DFT results

We ran DD-PBE0 on HSE06 geometries on a nearest-neighbor V(O)–Zr(Si) pair in α-quartz SiO2 (charge -1, spin 1/2, about C1 symmetry) and found that its total spin population on the O atoms is 0.21 electrons, its total spin population on the Si atoms is 0.12 electrons and its total spin population on the Zr atoms is 0.66 electrons.